At the r2SCAN+rVV10 level, Ra(OH)2·H2O (Pmc2_1) shows an energy above hull of 0.0 meV/atom, a cohesive energy of 4.06 eV/atom, a density of 5.26 g/cm³ and a formation energy with spin-orbit coupling of -1.614 eV/atom.